| Compound | System | Theory | Remark | Vibrational frequency in the harmonic approximation [cm⁻¹] |
|---|---|---|---|---|
| α-cristobalite SiO2(101) with 4.9 single silanols per nm² | band of the Si-O stretch of OH bonded to Si (mixed with the motion of the slab's own bonds; the higher in wavenumber of 2 such; one mode per cell) at the reacting site before the step O-HfCl3* + O → O-HfOCl2* + Cl (earlier: HfCl4 binds at O-H and loses Cl as HCl), 1.6 nm² cell | PBEsol | such values missed their lab check in r2SCAN+rVV10 | 974 |